Computed values

1. Hf0.5Zr0.5O2 with the monoclinic P21/c structure, Er acceptors on 6.25% of the cation sublattice, O-site vacancies (1.56%) providing charge compensation, on a (001) polar-phase template at +2% epitaxial strain, in its own energetically favored orientation, one Hf15Zr15Er2O63 quasirandom configuration: LDA (remark: not checked against measurements) total energy relative to the ferroelectric orthorhombic (Pca2_1) film -66.7 meV per formula unit
2. a-SiO2 surface at a coverage of 4.1 OH/nm², band of the bend of OH bonded to Si (mixed with the Si-O stretch of OH bonded to Si; the lower in wavenumber of 2 such; 2 modes per cell) at the reacting site after the step O-H* + (O)2Hf(C5H5)(NMe2)* → (O)3Hf(C5H5)* + HNMe2 (earlier: HfCp(NMe2)3 binds at O-H and loses NMe2 as HNMe2, then the grafted group loses NMe2 as HNMe2 to another O-H), cell area 1.5 nm²: r²SCAN+rVV10 (remark: one small patch, and a learned potential made the glass; the product may have lower forms) share of the assigned vibration in the band 54 %
3. gallium(III) nitride, interstitial molybdenum, charge +4, atom: N with 1 Mo at 1.75 Å and 3 Ga at 2.03 to 2.21 Å, 1.8 Å from the defect: HSE06 ΔSCF on r²SCAN geometries (remark: such values missed their lab check) N 1s core-level shift relative to the perfect crystal 2.93 eV
4. dissociation of adsorbed AlCl3 into adsorbed AlCl2 and Cl on Al/Ir-terminated IrAl(110) with 3.9 preadsorbed Al atoms per nm², surface cell area 1.02 nm²: RPBE//rev-vdW-DF2 (remark: the clean surface's value is doubtful) coverage-induced shift of the transition-state energy from its clean-surface value, both relative to the gas phase -0.17 eV
5. gaseous InH2(NMe3), name: dihydrido(trimethylamine)indium: G0W0@ωB97X-D3(BJ)//ωB97X-D3(BJ) (remark: not checked against measurements) binding energy of occupied level 7, counted from the highest, with levels of like energy grouped 13.8 eV, binding energy of occupied level 8, counted from the highest, with levels of like energy grouped 14.1 eV, binding energy of occupied level 9, counted from the highest, with levels of like energy grouped 14.9 eV, binding energy of occupied level 10, counted from the highest, with levels of like energy grouped 16.8 eV, binding energy of occupied level 11, counted from the highest, with levels of like energy grouped 17.2 eV, binding energy of occupied level 12, counted from the highest, with levels of like energy grouped 20.6 eV
6. cleavage of the Si-N bond in Si(NHSiH3)2F-NHSiH3 (Si3N4 cluster model) by aqueous HF in the presence of H3PO4, explicit solvation by 3 extra waters, 1 molar etchant in preassociated form, associative channel: r²SCAN-D4/SMD//B3LYP-D4 (remark: this method missed its lab check; in ωB97M-V/SMD it lies below a neighboring minimum, so is no barrier from that side) ΔG‡ of TS4 measured from the separated reactants at 25 °C (step with 2 H transfers) -27.5 kJ mol⁻¹
7. 4H-SiC (P63mc), P on Si's site next to a vacancy of Si, on the hexagonal site of Si and the quasi-cubic site of Si, net spin 2 μB at charge +1 and 3 μB at charge 0, in a metastable form at charge +1: HSE06 (remark: the same atoms are lower as another defect; may be a broken-symmetry spin state; the spin is unsure; such energies were too low in their lab check) vertical transition energy for radiative electron capture, initial charge state +1 2.11 eV, vertical excitation energy from the defect level to the CBM, initial charge state 0 2.64 eV, photon energy of vertical emission on hole capture at charge 0, if radiative 0.50 eV, vertical photoionisation energy for hole release from charge state +1 1.03 eV
8. aluminum nitride, zirconium-magnesium pair (Zr_Al–Mg_Al), charge -1, spin 1/2, about Cs symmetry, nucleus: Al with 4 N at 1.84 to 1.90 Å, 3.25 Å from the atom with the most spin, mean of 2 alike: DD-PBE0 on HSE06 geometries (remark: the isotropic part lacks core polarization) isotropic ²⁷Al HFCC 14.5 MHz, ²⁷Al dipolar hyperfine coupling b (A_∥ = a_iso + 2b) 1.19 MHz
9. the reaction Mo(CH2CHCH2)Cp(CO)2* → Mo(cyclo[CCHCHCHCH])(CH2CHCH2)(CO)2* + H* on Mo(110) precovered with 9.1 CO per nm², 1.75 nm² cell: harmonic transition-state theory on RPBE//rev-vdW-DF2 (remark: the barrier may be far too high, as the path may not begin at the reactant's lowest pose; any barrier to entering the layer is left out; may be too fast, as any rise to the separated fragments isn't counted) log10 of the unblocked reaction probability per gas-surface encounter at 300 °C (no blocking by the layer) -41.1
10. amorphous In-Zn-O with In:Zn = 1:5, Zn atom (bonded to 3 O; 3.72 Å from the defect) at an O vacancy (charge 0; the missing O was bonded to 4 Zn; nearest metals Zn at 1.6 Å, Zn at 1.7 Å, Zn at 1.8 Å, Zn at 2.0 Å and Zn at 3.4 Å): r²SCAN (remark: such values missed their lab check; a learned potential made the glass) C_Q(⁶⁷Zn) 51.2 MHz, electric-field-gradient (EFG) asymmetry η 0.43
11. chlorine-doped c-SrTiO3 (Pm-3m) (Cl on 2.08% of O sites, 1.0×10²¹ Cl atoms per cm³), neutral dopants on a regular lattice, r2SCAN cell of the dopant-free crystal, SOC off: r²SCAN (remark: not checked against measurements; forms that distort the whole host were lower) zone-folding-corrected Fermi velocity ratio v_F(doped)/v_F(undoped band) 0.99, unfolded-band spectral weight at k_F 95 %, Cl character of the band at the Fermi surface 0.1 %, band weight on replaced host atom (undoped, at FS) 0.0 %
12. amorphous MgSiO3, reaction Mg-O + H2 → Mg-H + H-O of one molecule with one Mg-O bond, at one 2.01 Å bond picked for a low transition state, with the attacked Mg bonded to 4 O, and the leaving O to 1 Si and 3 Mg at angles of 88°, 91° and 122° to the bond: rev-vdW-DF2 on r²SCAN+rVV10 geometries (remark: barely checked against measurements; a learned potential made the glass; other bonds change too; probably about 0.2 eV too low, to judge by coupled cluster on molecules; the search is unsure in glasses with a metal; a higher saddle may lie on the way) ΔE‡ relative to the molecule's lowest minimum beside the bond 0.83 eV
13. hydroxylated wurtzite ZnO(0001) with a bridging OH density of 5.6 × 10¹⁴ cm⁻², surface O atom (bonded to 2 H and Zn; donating 2 H bonds to O; 0.6 Å above the adsorbate-free surface's top heavy atom) beside intact adsorbed HfCl4, at a coverage of 0.92/nm²: r²SCAN on r²SCAN+rVV10 geometries (remark: the slab has an unscreened polarization field; a bond of the surface opens) Q_Bader of O (ground state) -1.36 e, O Bader charge (core-hole state, incl. hole charge) -0.88 e
14. hydroxylated monoclinic HfO2(-111) surface with terminal and bridging OH densities of 2.3 and 2.3 nm⁻², respectively, reaction Co(CO)3(NO) → Co(CO)2(NO)* + CO (neutral ligand's displacement), 1.31 nm² surface cell: r²SCAN+rVV10 ZPE contribution to the saddle-point energy relative to the separated reactants -0.04 eV, ΔE_ZPE of the overall reaction, from separated reactants to separated products -0.07 eV
15. CH3N(CH3)CH2CHNCH3(a) → CH3N(CH3)CH2CHNCH2(a) + H(a) on the Al-terminated (100) face of NiAl: optB88-vdW//rev-vdW-DF2 (remark: not checked against measurements) Δ_rE for separately adsorbed species -0.05 eV
16. clean (101)-oriented anatase-type TiO2 surface, surface Ti atom (bonded to 5 O, and to Br of the adsorbate; 0.8 Å below the adsorbate-free surface's top heavy atom) beside intact adsorbed HBr, at a coverage of 0.86/nm²: HSE06 ΔSCF on r²SCAN+rVV10 geometries (remark: its lab check passed, but had no case like this; at best metastable, as a reacted form is lower; less sure for a transition metal in a compound) Ti 2p3/2 relative binding energy (substrate line set to zero) -0.13 eV